DFT results

a hole in corundum Al2O3 at strains of 0% and −1.2% by PBEsol with a tuned U -> E$_{ST}$ 0.614 eV, activation barrier for site-to-site hopping 0.512 eV, optical trap depth 2.58 eV
single hole in the corundum polymorph of Ga$_2$O$_3$ subjected to +1.3% and +1.3% strains by HSE with exact exchange tuned to Koopmans' condition for each design -> E$_{ST}$ 0.741 eV, activation barrier for site-to-site hopping 0.108 eV, optical trap depth 2.36 eV, energy left behind after the hole's departure 0.000 eV